| Compound | Symmetry | Functional | Remark | Result |
|---|---|---|---|---|
| MoO(SO4) | P-1 | r²SCAN+U | - | average volume per atom 12.6 Å³/atom |
| SrAsS$_{3}$ | #14 | r²SCAN+rVV10 | - | band gap pressure coefficient -18.0 meV/GPa; calculated bandgap volume deformation potential α$_{V}$ 0.60 eV; calculated volume deformation potential of the minimum direct band gap -0.11 eV; B 33.1 GPa |
| Mg$_{3}$Rh$_{2}$Ag | #65 | r2SCAN meta-GGA | - | average volume per atom 15.6 Å³/atom |
| MnSb$_{2}$O$_{6}$Se | #15 | r²SCAN+U | - | Mn 3d electron count per atom (filled states) 5.1; Mn 3d-band center vs. VBM (occupied states) -2.88 eV; Sb 5s electron count per atom (filled states) 1.6; Sb 5s-band center vs. VBM (occupied states) -6.72 eV; Sb 5p electron count per atom (filled states) 1.5; Sb 5p-band center vs. VBM (occupied states) -3.99 eV |
| Sr$_{3}$TaO$_{6}$ | #12 | r2SCAN meta-GGA | - | magnetic polarization J 0.075 T; degree of spin polarisation at the Fermi energy -100 % |
| HgCdF$_{6}$ | #148 | HSE06 hybrid DFT | - | calculated energy band gap 2.18 eV |
| C$_{12}$H$_{18}$N$_{4}$O$_{2}$ | #15 | r²SCAN+rVV10 | - | ΔE$_{hull}$ 173 meV/atom; cohesive energy of the solid 4.62 eV per atom; mass density 1.44 g/cm^3 |
| PbPdTeO$_{6}$ | #163 | r2SCAN meta-GGA | - | average volume per atom 14.2 Å³/atom |
| Np$_{2}$AsON | #156 | r2SCAN meta-GGA | - | electronic DOS at the Fermi energy 0.17 per eV per atom |
| Rb$_{2}$NpW$_{3}$O$_{12}$ | #166 | HSE06 hybrid DFT | - | calculated minimum direct band gap 2.36 eV |
| C$_{18}$H$_{14}$FN$_{3}$O$_{2}$S$_{2}$ | #2 | r²SCAN+rVV10 | - | minimum carbon–hydrogen bond distance d$_{min}$ 1.08 Å; minimum carbon–oxygen bond distance d$_{min}$ 1.22 Å; minimum carbon–nitrogen bond distance d$_{min}$ 1.31 Å; minimum carbon–fluorine bond distance d$_{min}$ 1.35 Å; closest C–C contact distance 1.38 Å; minimum carbon–sulfur bond distance d$_{min}$ 1.73 Å |
| Rb$_{2}$CuCr$_{4}$O$_{14}$·2H$_{2}$O | #2 | r²SCAN+U | - | minimum oxygen–hydrogen bond distance d$_{min}$ 0.98 Å; minimum chromium–oxygen bond distance d$_{min}$ 1.59 Å; minimum copper–oxygen bond distance d$_{min}$ 1.94 Å; minimum rubidium–oxygen bond distance d$_{min}$ 2.85 Å |
| Rb4KNaBi2 | P-6m2 | r²SCAN+rVV10 | - | energy spacing of the two uppermost valence bands 0.00 eV |
| SrY3(BO3)4 | R32 | r2SCAN meta-GGA | - | plasma energy ħω_p 0.84 eV; rms Fermi velocity ⟨v_F²⟩^(1/2) 0.84 ×10⁵ m/s; bulk resistivity × electron mean free path 60.0 ×10⁻¹⁶ Ω m²; lowest free-carrier plasma energy 0.63 eV; highest plasma frequency ω$_{p}$ in any direction 0.93 eV; ρλ product along the best axis 50.6 ×10⁻¹⁶ Ω m² |
| C13H10Cl2N2PtS | P-1 | r²SCAN+rVV10 | - | ΔE$_{hull}$ 338 meV/atom; cohesive energy of the solid 5.01 eV per atom; mass density 2.50 g/cm^3; DFT+SOC formation energy -0.011 eV per atom |
| CaPt2In3 | Pn-3m | r2SCAN meta-GGA | - | ε$_{1}$ at 633 nm -13; imaginary part of the relative permittivity at 633 nm 11 |
| AlPuO$_{3}$ | #221 | r2SCAN meta-GGA | - | absolute value of the spin moment μ$_{S}$ at the Pu site (SOC included) 4.48 Bohr magnetons |
| LaPdIn$_{6}$ | #123 | r2SCAN meta-GGA | - | plasma energy ħω_p 4.35 eV; rms Fermi velocity ⟨v_F²⟩^(1/2) 7.64 ×10⁵ m/s; bulk resistivity × electron mean free path 21.4 ×10⁻¹⁶ Ω m²; lowest free-carrier plasma energy 3.36 eV; highest plasma frequency ω$_{p}$ in any direction 4.77 eV; ρλ product along the best axis 18.4 ×10⁻¹⁶ Ω m² |
| C$_{21}$H$_{18}$O$_{7}$ | #1 | r²SCAN with spin–orbit coupling | - | energy separation of the spin-split valence bands 0.00 meV; spin splitting Δ$_{CB}$ 0.00 meV |
| ScAl$_{5}$ | #65 | r2SCAN meta-GGA | metallic, and in good metals electrons carry most of the heat | Pugh ratio (K/G) 1.70; longitudinal speed of sound 7.40 km s⁻¹; transverse sound velocity 4.25 km s⁻¹; average speed of sound 4.72 km s⁻¹; Debye characteristic temperature 549 K; κ$_{ph}$,min 1.3 W/m·K |
| Ta$_{3}$S$_{4}$ | #176 | r2SCAN meta-GGA | - | plasma energy ħω_p 1.94 eV; rms Fermi velocity ⟨v_F²⟩^(1/2) 2.46 ×10⁵ m/s; bulk resistivity × electron mean free path 40.9 ×10⁻¹⁶ Ω m²; lowest free-carrier plasma energy 0.80 eV; highest plasma frequency ω$_{p}$ in any direction 3.16 eV; ρλ product along the best axis 16.7 ×10⁻¹⁶ Ω m² |
| Mg$_{2}$Ag$_{5}$In$_{5}$ | #47 | r2SCAN meta-GGA | - | mass density 7.09 g/cm^3 |
| UCuP2 | I4/mmm | r2SCAN meta-GGA | - | interband contribution to ε$_{2}$ at 3 eV 14; interband contribution to ε$_{2}$ at 5 eV 12 |
| LaNi4Rh | Cmmm | r2SCAN meta-GGA | - | electric field gradient V$_{zz}$ at La 6.95 ×10²¹ V/m²; La quadrupolar asymmetry parameter η$_{Q}$ 0.63; modulus of the lanthanum nuclear quadrupole coupling e²Qq/h 34.6 MHz; highest NQR transition frequency for La 7.11 MHz; electric field gradient V$_{zz}$ at Rh -8.53 ×10²¹ V/m²; Rh quadrupolar asymmetry parameter η$_{Q}$ 0.61 |